Simulation summary

r2SCAN+rVV10 predicts that the (3-1-24) facet of rhombohedral NbNOF6 [R3, rhombohedral] (remark: perhaps lowered by a distortion) has a surface energy per unit area of 0.16 J m-2.